Computed values

Crystal & Case & Method & Remark & Al 2p3/2 core-electron binding energy (CEBE) relative to vacuum after calibration to a single measured line [eV] \\
\hline
bare, unpassivated amorphous Al$_{2}$O$_{3}$ & surface Al atom (bonded to 4 O; 1.8 Å below the surface's top heavy atom; one of 9 alike) & r²SCAN ΔSCF on r²SCAN+rVV10 geometries & one small patch, and a learned potential made the glass; its calibration, in a metal, may not carry over & 80.06 \\